Ag2Co3(P2O7)2 [P-1] was studied in r2SCAN+U, where its nearest neighbours (P–O) equals 1.50 Å, its nearest neighbours (Co–O) equals 2.01 Å and its nearest neighbours (Ag–O) equals 2.39 Å.

LaYAg [I4mm] was studied in r2SCAN meta-GGA, where its mean Bader basin volume (La) equals 32.1 Å³, its mean Bader basin volume (Y) equals 23.1 Å³ and its mean Bader basin volume (Ag) equals 32.6 Å³.

Within r2SCAN meta-GGA, Ba₃Cu₂Sn₇ intermetallic [Cmmm, no. 65] is found to have an electrons per atom (filled shells, Sn 5p) of 3.0 and a band centre from the Fermi level (filled shells, Sn 5p) of -2.22 eV.

Within r2SCAN meta-GGA, Mg₁₄ZnIn intermetallic [P4/mmm, no. 123] is found to have a plasma frequency of 7.10 eV, a rms Fermi velocity of 10.4 ×10⁵ m/s, a resistivity times mean free path of 10.6 ×10⁻¹⁶ Ω m², a lowest plasma frequency of 7.07 eV, a highest plasma frequency of 7.14 eV and a resistivity times mean free path along best axis of 10.6 ×10⁻¹⁶ Ω m².

Within r2SCAN meta-GGA, Ir₃Bi₂S₂ (iridium bismuth sulfide) [C2/m, no. 12] is found to have a states at Fermi level with spin-orbit coupling of 0.34 per eV per atom.

Within r2SCAN meta-GGA, LaMnCo₂ intermetallic [Pmmn, no. 59] is found to have a site moments (La) of -0.19 μB, a site moments (Mn) of 3.42 μB and a site moments (Co) of 1.68 μB.

FrLiPbO₃ (francium lithium lead oxide) [P2₁/m, no. 11] was studied in r2SCAN meta-GGA, where its hole mass (at 4° from c) equals 1.9 m_e, its hole mass (along b) equals 3.7 m_e and its hole mass (at 4° from the normal to the bc plane) equals 25 m_e.

Nb₄SnC₂As [P-6m2, no. 187] was studied in r2SCAN meta-GGA, where its volume equals 15.2 Å³ per atom.

MgZrPt₂Bi₂ intermetallic [I-42d, no. 122] was studied in r2SCAN meta-GGA, where its electrons per atom (filled shells, Bi 6p) equals 3.7 and its band centre from the Fermi level (filled shells, Bi 6p) equals -3.69 eV.

Within r2SCAN meta-GGA, Ti3VGa2C2 [P3m1] is found to have a states at the Fermi level per eV per atom of its element (Ti 3d) of 0.60, a states at the Fermi level per eV per atom of its element (V 3d) of 1.25, a states at the Fermi level per eV per atom of its element (Ga 4s) of 0.016, a states at the Fermi level per eV per atom of its element (Ga 4p) of 0.11 and a states at the Fermi level per eV per atom of its element (C 2p) of 0.022.

Within r2SCAN meta-GGA, MnPd3Au2 [Cmmm] is found to have an interband ε2 (0.5 eV) of 40, an interband ε2 (0.75 eV) of 22, an interband ε2 (1 eV) of 24, an interband ε2 (1.25 eV) of 25, an interband ε2 (1.5 eV) of 23 and an interband ε2 (2 eV) of 19.

Within r2SCAN meta-GGA, ScPd₁₄Te (scandium palladium telluride) [P4/mmm, no. 123] is found to have a field gradient Vzz (Sc) of -1.11 ×10²¹ V/m², a field gradient's asymmetry (Sc) of 0.00, a quadrupole coupling size (Sc) of 5.93 MHz, a highest NQR line (Sc) of 1.27 MHz, a field gradient Vzz (Te) of -4.79 ×10²¹ V/m² and a field gradient's asymmetry (Te) of 0.00.

Cs2AgI5 [Fmmm] was studied in r2SCAN+rVV10, where its formation energy equals -0.96 eV per atom.

CaYCu₂Si₂ (calcium yttrium copper silicide) [P-3m1, no. 164] was studied in r2SCAN meta-GGA, where its daylight through a 10 nm film equals 41 %, its width of hyperbolic range equals 0.15 eV and its mean interband ε2 from 800 to 2500 nm equals 34.

tetrasodium uranyl tricarbonate [P-3c1, no. 165] was studied in r2SCAN meta-GGA, where its electrons per atom (filled shells, U 6d) equals 1.7, its band centre from the valence band top (filled shells, U 6d) equals -3.53 eV, its electrons per atom (filled shells, U 5f) equals 2.5, its band centre from the valence band top (filled shells, U 5f) equals -1.63 eV, its electrons per atom (filled shells, C 2p) equals 1.4 and its band centre from the valence band top (filled shells, C 2p) equals -5.35 eV.

Within r2SCAN meta-GGA, CoPd₃ intermetallic [P4/mmm, no. 123] is found to have a width of hyperbolic range of 0.00 eV and a mean interband ε2 from 800 to 2500 nm of 43.

Within r2SCAN meta-GGA, Hf₂TaRh intermetallic [P4/mmm, no. 123] is found to have an elastic constant (C11) of 245 GPa, an elastic constant (C12) of 147 GPa, an elastic constant (C13) of 130 GPa, an elastic constant (C33) of 223 GPa, an elastic constant (C44) of 88.9 GPa and an elastic constant (C66) of 78.1 GPa.

Within r2SCAN meta-GGA, BaScIrO₆ (barium scandium iridium oxide) [P312, no. 149] is found to have a hole mass (in the ab plane) of 13 m_e and a hole mass (along c) of 5.0 m_e.

Within r2SCAN+U, tetragonal tungsten bronze K₂CeNb₅O₁₅ is found to have an other spins edge below the valence band top of 1.86 eV and an other spins edge above the conduction band bottom of 0.01 eV.

Within r2SCAN meta-GGA, MnPt12Zn3 [P4/mmm] is found to have a resistivity times mean free path along worst axis of 11.3 ×10⁻¹⁶ Ω m² and a spin polarisation of current of -4 %.

Within r2SCAN meta-GGA, ScFe₆Ge₆ (scandium iron germanide) [Cmcm, no. 63] is found to have a mean Bader charge (Sc) of 1.53 e, a mean Bader charge (Fe) of 0.14 e and a mean Bader charge (Ge) of -0.39 e.

Within r2SCAN meta-GGA, ordered W₀.₅Mo₀.₅Rh [I4/mmm, no. 139] is found to have a formation energy of -0.17 eV per atom.

TiPd₅In₂ intermetallic [I4/mmm, no. 139] was studied in r2SCAN meta-GGA, where its volume equals 16.1 Å³ per atom.

SrCuIn intermetallic [P2₁/m, no. 11] was studied in r2SCAN meta-GGA, where its theoretical band gap equals 0.00 eV.